{"compound": "GeSiS3", "space_group": "P21/c", "method": "r²SCAN", "density [g/cm³]": 2.66, "energy above competing phases [meV/atom]": 29, "cohesive energy [eV/atom]": 4.01}
{"compound": "Mn-Ni-Ga compound MnNi₉Ga₂", "space_group": "P4/mmm", "system": "(113) surface", "method": "r²SCAN", "work function [eV]": 4.74}
{"compound": "chalcopyrite magnesium silicon phosphide", "experiment": "density 2.29 g/cm³ (chalcopyrite, from lattice constants)", "method": "r²SCAN", "density [g/cm³]": 2.28, "energy above competing phases [meV/atom]": -77, "cohesive energy [eV/atom]": 3.81}
{"compound": "Sc₂GeSe", "space_group": "R3̄m", "method": "HSE", "computed band gap [eV]": 0.00}
{"compound": "Pd-In compound PdIn₂", "space_group": "Fm3̄m", "method": "r2SCAN+rVV10", "computed band gap [eV]": 0.00}
{"compound": "Ti3PdZn2", "space_group": "Pmmm", "method": "r²SCAN", "bulk modulus [GPa]": 129}
{"compound": "titanium nitride Ti₅N₂", "space_group": "C2/c", "system": "(111̄) surface", "method": "GGA-PBEsol", "surface energy [J/m²]": 2.46}
{"compound": "chalcopyrite silver indium sulfide", "system": "substitutional vanadium impurity at the silver site", "method": "r2SCAN, against HSE06's band edges", "peak of the defect's emission [eV]": 0.49, "defect's classical barrier to capture [eV]": 0.19}
{"compound": "NbW8", "space_group": "R-3", "system": "(2-1-13) surface", "method": "r²SCAN", "surface energy [J/m²]": 3.43}
{"compound": "lithium lutetium chloride Li₃LuCl₆", "space_group": "C2", "method": "r²SCAN", "depth of the self-trapped hole's level [eV]": 3.09, "hole self-trapping energy [eV]": 1.039}
{"compound": "Fe-Ir compound Fe₃Ir", "space_group": "Fm3̄m", "method": "r²SCAN", "formation energy [eV per atom]": -0.16}
{"compound": "Ti26In26N13Cl", "space_group": "R3", "system": "no spin", "method": "r²SCAN", "density [g/cm³]": 6.74, "cohesive energy [eV/atom]": 4.63, "states at Fermi level [per eV per atom]": 0.416}